Simulation summary

Formula & Case & Functional & Remark & Transition-state energy (relative to the separated reactants) [eV] & Activation barrier (from the adsorbed state) [eV] \\
\hline
amorphous SiO₂ with 4.1×10¹⁴ OH/cm² & reaction [C2H3O2]* + Zr(NMe2)4 → NMe2* + [C2H3O2]Zr(NMe2)3 (Zr(NMe2)4 = tetrakis(dimethylamido)zirconium) at a full inhibitor layer of acetic acid (bound by AcOH + OH* → C2H3O2* + H2O; 3.4 per nm²), lateral cell area: 1.45 nm² & ωB97M-V//r2SCAN+rVV10 & not checked against measurements; from a constrained structure, not a true saddle; one patch of a glass that a learned potential made; the slab has a lower form & -1.05 & 0.13 \\